Ba2Rh2Ir3B4 (barium rhodium iridium boride) (Fmmm) was studied in r2SCAN meta-GGA, where its formation energy per atom equals -0.56 eV per atom.

Within r2SCAN meta-GGA, RbCu3F6 (C2) is found to have a formation energy per atom of -1.93 eV per atom.

intermetallic Ti2VNi9 (P4/mmm) was studied in r2SCAN meta-GGA, where its formation energy per atom equals -0.34 eV per atom.

NaPbCd2Cl8 (P2/m) was studied in r²SCAN+rVV10, where its formation energy per atom equals -1.39 eV per atom.

Within r²SCAN+rVV10, BaReCl6 (barium rhenium chloride) (R-3) is found to have a formation energy per atom of -1.67 eV per atom.

intermetallic PdPt2Ag (R-3m) was studied in r2SCAN meta-GGA, where its formation energy per atom equals -0.04 eV per atom.

Within r2SCAN meta-GGA, intermetallic Zr2Pd4Al3 (C2/m) is found to have a formation energy per atom of -0.76 eV per atom.

Ba5PtAg2O (barium platinum silver oxide) (Cmc21) was studied in r2SCAN meta-GGA, where its formation energy per atom equals -0.92 eV per atom.

Within r²SCAN+rVV10, BiI2Cl (C2/m) is found to have a formation energy per atom of -0.73 eV per atom.

Within r²SCAN+rVV10, Ca4ScSe5 (I4/mmm) is found to have a formation energy per atom of -2.20 eV per atom.

Within r²SCAN+rVV10, Na2ZrSnSe4 (sodium zirconium tin selenide) (P2/m) is found to have a formation energy per atom of -1.25 eV per atom.

intermetallic Ti5Ru4Al (P4/mmm) was studied in r2SCAN meta-GGA, where its formation energy per atom equals -0.73 eV per atom.

Within r2SCAN meta-GGA, Li3CeU2S6 (lithium cerium uranium sulfide) (C2/m) is found to have a formation energy per atom of -1.83 eV per atom.

La5Pd2Ge5 (C2/m) was studied in r2SCAN meta-GGA, where its formation energy per atom equals -0.91 eV per atom.

LiCe2MnS5 (Cmc21) was studied in r2SCAN meta-GGA, where its formation energy per atom equals -1.88 eV per atom.

intermetallic Mg2NiGa2 (C2/m) was studied in r2SCAN meta-GGA, where its formation energy per atom equals -0.25 eV per atom.

Within r2SCAN meta-GGA, K3NaIrO6 (R-3c) is found to have a formation energy per atom of -1.29 eV per atom.

Within r2SCAN meta-GGA, Y6C2ON2 (C2/m) is found to have a formation energy per atom of -1.51 eV per atom.

intermetallic MgPd8In2 (C2/m) was studied in r2SCAN meta-GGA, where its formation energy per atom equals -0.48 eV per atom.

intermetallic Ca2Pd5Ga5 (Pmmm) was studied in r2SCAN meta-GGA, where its formation energy per atom equals -0.71 eV per atom.

Cr4PuSe8 (R-3m) was studied in r2SCAN meta-GGA, where its formation energy per atom equals -0.99 eV per atom.

K2ThSnTe4 (potassium thorium tin telluride) (P2/m) was studied in r²SCAN+rVV10, where its formation energy per atom equals -1.16 eV per atom.

Within r2SCAN meta-GGA, ScTiRuRh (P4mm) is found to have a formation energy per atom of -0.88 eV per atom.

CaYZnIn (F-43m) was studied in r2SCAN meta-GGA, where its formation energy per atom equals -0.46 eV per atom.

Within r2SCAN meta-GGA, chloromenite (Cu9O2(SeO3)4Cl6) is found to have a formation energy per atom of -0.78 eV per atom.

MgW2O6 (magnesium tungsten oxide) (Pmn21) was studied in r²SCAN+U, where its formation energy per atom equals -2.27 eV per atom.

Cs3NpO2Cl4 (C2/c) was studied in r²SCAN+U, where its formation energy per atom equals -2.52 eV per atom. Measurements on Cs3NpO2Cl4 (phase not stated) find a formation enthalpy of -2449.1 kJ/mol (298.15 K).

Within r2SCAN meta-GGA, Ca3C3I2 (Cmcm) is found to have a formation energy per atom of -0.79 eV per atom.

Within r2SCAN meta-GGA, Y6Ge2C (P21/c) is found to have a formation energy per atom of -0.68 eV per atom.

ZrNiSiP (P4/nmm) was studied in r2SCAN meta-GGA, where its formation energy per atom equals -0.92 eV per atom.

Nb4FeC2 (Cmcm) was studied in r2SCAN meta-GGA, where its formation energy per atom equals -0.43 eV per atom.

β-K2SO4-type rubidium tetrachlorocobaltate(II) was studied in r²SCAN+U+rVV10, where its formation energy per atom equals -1.77 eV per atom.